Computed values

* tetragonal Br5Cs2OTc in I4mm: r2SCAN+rVV10 number of electrons in occupied 4p states per Br atom 5.5, centre of gravity of the occupied Br 4p states with respect to the top of the valence band -2.12 eV
* monoclinic Cl9Cr2In3Na in C2/m: r2SCAN+U+rVV10 NV (300 K) 3.1e+19 cm^-3, energy separation to the next valence band of the same spin 1.11 eV, energy offset to the valence-band maximum of the other spin channel 1.24 eV
* tetragonal Ag2BaBiS4 in I-42m: r2SCAN+rVV10 number of electrons in occupied 6p states per Bi atom 2.2, number of electrons in occupied 3p states per S atom 4.9, barycentre of the filled part of the S 3p band referenced to the Fermi energy -2.90 eV
* Nb5Ga2Sn in Fmmm: r²SCAN main component Vzz of the EFG tensor at Sn 8.24 ×10²¹ V/m², Sn quadrupolar asymmetry parameter ηQ 0.01
* triclinic Au7Sn5 in P-1: r²SCAN nearest-neighbour Au–Sn distance 2.74 Å
* tetragonal CCoCuSc2 in P4/mmm: r²SCAN wavelength of the dip in R(λ) 670 nm, R_min at the reflectivity dip 41 %
* orthorhombic CrMg14MnO16 in Pmmm: r2SCAN+U bulk modulus K 166 GPa
* triclinic Hf3La4O12 in P-1: r²SCAN calculated band gap 4.20 eV